Computed values

crystal, symmetry, system, functional, remark, result
GaBP2, "R3m, no. 160", "neutral Ga monovacancy, +1% biaxial strain in the (0001) plane (cubic {111}), 28-atom supercell", DFT (LDA), doubtful, cell spin magnetic moment 0.000 Bohr magnetons; maximum local spin moment 0.000 Bohr magnetons
ZnIn2S4, Fd-3m, "neutral In vacancy, 28-atom cell", DFT-PBEsol, doubtful, cell spin magnetic moment 1.001 Bohr magnetons
MnSiO4, "Cmmm, no. 65", "neutral Si monovacancy, 36-atom supercell", DFT-r2SCAN, "doubtful: the moment doesn't fit the electron count, so bands are partly filled on this k-mesh", cell spin magnetic moment 0.519 Bohr magnetons; maximum local spin moment 2.697 Bohr magnetons
rocksalt barium telluride, -, "neutral Ba monovacancy, 32-atom supercell", DFT-PBE, doubtful, cell spin magnetic moment 0.249 Bohr magnetons; maximum local spin moment 0.016 Bohr magnetons
antifluorite Li2Se, Fm-3m, "Cl substituting for Se, 1 in 16", revPBE, "doubtful: the moment doesn't fit the electron count, so bands are partly filled on this k-mesh", cell spin magnetic moment 0.531 Bohr magnetons; maximum local spin moment 0.010 Bohr magnetons
Bi2Te3, -, "neutral Bi-on-Te antisite (6-fold site) in a sheet, 35-atom cell", DFT-PBE, doubtful, cell spin magnetic moment 0.500 Bohr magnetons; maximum local spin moment 0.062 Bohr magnetons
ZnS, R3m, "As substituting for S (site 1 of 3), 1 in 12", DFT-HSE06, doubtful, cell spin magnetic moment 0.000 Bohr magnetons; maximum local spin moment 0.000 Bohr magnetons
ferroelectric LiTaO3, R3c, "Ti substituting for Ta, 1 in 8", DFT (LDA), doubtful, cell spin magnetic moment 0.001 Bohr magnetons; maximum local spin moment 0.000 Bohr magnetons
KLiTa2O6, "R3, no. 146", "neutral Ta monovacancy (site 1 of 2), 30-atom supercell", PW91, -, cell spin magnetic moment 5 Bohr magnetons; maximum local spin moment 1.099 Bohr magnetons
MnZn2Te3, "Cm, no. 8", "Te-site I (next to 2 Mn and 2 Zn), 1 of 18 replaced", DFT-r2SCAN, doubtful, cell spin magnetic moment 0.054 Bohr magnetons; maximum local spin moment 4.309 Bohr magnetons
GaAlN2, C222, "Hg substituting for Al, under -1.5% of biaxial strain in the (110) plane ({100} on the underlying cubic axes), 1 in 8", DFT-r2SCAN, doubtful, cell spin magnetic moment 0.935 Bohr magnetons
HfZr3O8, "P-4m2, no. 115", "neutral Hf monovacancy, 48-atom supercell", DFT-PBEsol, -, cell spin magnetic moment 4 Bohr magnetons; maximum local spin moment 0.589 Bohr magnetons
Y2Sc2AlPN4, "Imm2, no. 44", "neutral Sc monovacancy (6-fold site), 30-atom supercell", DFT-PBEsol, doubtful, cell spin magnetic moment 0.929 Bohr magnetons; maximum local spin moment 0.177 Bohr magnetons
rhombohedral LAO, -, "O-site N, N doping level: 8.33%", DFT (LDA), -, cell spin magnetic moment 1 Bohr magnetons; maximum local spin moment 0.504 Bohr magnetons
Tl6SeI5, "Imm2, no. 44", far configuration, DFT-r2SCAN, doubtful, cell spin magnetic moment 0.000 Bohr magnetons; maximum local spin moment 0.000 Bohr magnetons
WMo3S8, "Imm2, no. 44", "Mo-site Sb (site 2 of 2), 1 of 6 replaced", PBE+D3(BJ), "doubtful: the moment doesn't fit the electron count, so bands are partly filled on this k-mesh", cell spin magnetic moment 0.747 Bohr magnetons; maximum local spin moment 0.162 Bohr magnetons
2H-aluminium phosphide, -, "neutral Al-on-P antisite, 36-atom supercell", AM05, doubtful, cell spin magnetic moment 0.498 Bohr magnetons; maximum local spin moment 0.160 Bohr magnetons
K5Te3, "P-1, no. 2", "Te-site As (10-fold site), 1 of 12 replaced", PBE0, doubtful, cell spin magnetic moment 3 Bohr magnetons; maximum local spin moment 0.705 Bohr magnetons
Cd2SeS, "P-4m2, no. 115", "neutral Cd monovacancy (next to 4 Se), 24-atom supercell", MS2, doubtful, cell spin magnetic moment 0.283 Bohr magnetons; maximum local spin moment 0.048 Bohr magnetons
wurtzite cadmium selenide, -, "Se-site As, 1 of 18 replaced", DFT-r2SCAN, -, cell spin magnetic moment 0.946 Bohr magnetons; maximum local spin moment 0.197 Bohr magnetons
GeSi2N4, "P21/m, no. 11", "neutral Cu in an interstitial position, 28-atom supercell", PW91, "doubtful: the moment doesn't fit the electron count, so bands are partly filled on this k-mesh", cell spin magnetic moment 0.541 Bohr magnetons; maximum local spin moment 0.127 Bohr magnetons
InGaSe2, -, "Zn substituting for In in a sheet, 1 in 9", DFT-HSE06, doubtful, cell spin magnetic moment 1 Bohr magnetons
TiSiO4, Pmn21, "As substituting for O (next to 1 Si and 2 Ti), 12.5% As", PBE+D2, -, cell spin magnetic moment 1 Bohr magnetons; maximum local spin moment 0.263 Bohr magnetons
TlNaF2, R-3m, "Mn substituting for Na, 1 in 7", DFT-PBEsol, "doubtful: the moment doesn't fit the electron count, so bands are partly filled on this k-mesh", cell spin magnetic moment 4.758 Bohr magnetons; maximum local spin moment 4.406 Bohr magnetons